{"compound": "Cl substituting for Ti at the (101) twin boundary in C54 TiSi2", "system": "1.24 solute atoms per nm², with a the shortest axis and c the longest", "method": "r2SCAN", "remark": "not checked against measurements", "E_seg (best site, relative to the matching site in bulk TiSi2, negative if bound) [eV]": -0.29}